First-principles data

anatase (TiO2), Fe-on-Ti substitution, in its lowest form at each charge by HSE06 (remark: an unsure charge correction; the supercell may bias an open shell's anisotropy; not checked against measurements) => change in formation energy at a hydrostatic volume change of +1.5% (charge -2, Fermi level at the valence band top) -110 meV, change in formation energy at +2% biaxial strain in the (001) plane (charge -2, Fermi level at the valence band top) -371 meV, change in formation energy at +1% strain under uniaxial stress along [100] (charge -2, Fermi level at the valence band top) -68 meV
wurtzite AlN (P63mc), C on Al's site, in its lowest form at each charge by HSE06 (remark: not checked against measurements) => change in formation energy at a hydrostatic volume change of +1.5% (charge 0) 122 meV, change in formation energy at +2% biaxial strain in the (001) plane (charge 0) 85 meV, change in formation energy at -1% strain under uniaxial stress along [100] in the most favourable orientation (charge 0) -113 meV, change in formation energy at +1% strain under uniaxial stress along [100] in the most favourable orientation (charge 0) -26 meV
zinc-blende GaAs, As self-interstitial, in its lowest form at each charge by HSE06 (remark: a charge isn't stable at this strain) => change in formation energy at a hydrostatic volume change of +1.5% (charge 0) -175 meV, change in formation energy at -2% biaxial strain in the (001) plane in the most favourable orientation (charge 0) 228 meV, change in formation energy at +2% biaxial strain in the (001) plane in the most favourable orientation (charge 0) -351 meV, change in formation energy at +1% strain under uniaxial stress along [110] in the most favourable orientation (charge 0) -108 meV
hexagonal La2O3 (P-3m1), F–vacancy defect pair (F_{O}–V_{La}), in its lowest form at each charge by HSE06 (remark: not checked against measurements) => change in formation energy at a hydrostatic volume change of +1.5% (charge -4, Fermi level at the valence band top) -170 meV, change in formation energy at -2% biaxial strain in the (001) plane (charge -4, Fermi level at the valence band top) 142 meV, change in formation energy at +2% biaxial strain in the (001) plane (charge -4, Fermi level at the valence band top) -791 meV, change in formation energy at -1% strain under uniaxial stress along [100] in the most favourable orientation (charge -4, Fermi level at the valence band top) -119 meV, change in formation energy at +1% strain under uniaxial stress along [100] in the most favourable orientation (charge -4, Fermi level at the valence band top) -121 meV
zinc-blende InP (F-43m), P self-interstitial, in its lowest form at each charge by HSE06 (remark: a charge isn't stable at this strain) => change in formation energy at a hydrostatic volume change of +1.5% (charge -1, Fermi level at the valence band top) -148 meV
ferroelectric orthorhombic HfO2, Si–vacancy defect pair (Si_{Hf}–V_{O}), in its lowest form at each charge by HSE06 (remark: the supercell may bias an open shell's anisotropy; a charge isn't stable at this strain; not checked against measurements) => change in formation energy at a hydrostatic volume change of +1.5% (charge +1, Fermi level at the valence band top) 173 meV, change in formation energy at +2% biaxial strain in the (001) plane (charge +1, Fermi level at the valence band top) 44 meV
diamond cubic Si (Fd-3m), vacancy of Si next to interstitial F, in its lowest form at each charge by HSE06 (remark: it may have changed its form) => change in formation energy at a hydrostatic volume change of +1.5% (charge +1, Fermi level at the valence band top) -28 meV, change in formation energy at -2% biaxial strain in the (001) plane in the most favourable orientation (charge +1, Fermi level at the valence band top) -335 meV, change in formation energy at -1% strain under uniaxial stress along [110] in the most favourable orientation (charge +1, Fermi level at the valence band top) -73 meV, change in formation energy at +1% strain under uniaxial stress along [110] in the most favourable orientation (charge +1, Fermi level at the valence band top) -22 meV
rock-salt TiN (Fm-3m), Mn on Ti's site by PBEsol (remark: not checked against measurements) => change in formation energy at a hydrostatic volume change of +1.5% 5 meV, change in formation energy at +2% biaxial strain in the (001) plane -24 meV, change in formation energy at -1% strain under uniaxial stress along [100] -14 meV, change in formation energy at +1% strain under uniaxial stress along [100] -5 meV
alpha-quartz SiO2, N–F defect pair (N_{O}–F_{i}), in its lowest form at each charge by HSE06 (remark: the supercell may bias an open shell's anisotropy; not checked against measurements) => change in formation energy at a hydrostatic volume change of +1.5% (charge -1, Fermi level at the valence band top) -92 meV, change in formation energy at +2% biaxial strain in the (001) plane (charge -1, Fermi level at the valence band top) -260 meV, change in formation energy at -1% strain under uniaxial stress along [100] in the most favourable orientation (charge -1, Fermi level at the valence band top) 45 meV, change in formation energy at +1% strain under uniaxial stress along [100] in the most favourable orientation (charge -1, Fermi level at the valence band top) -93 meV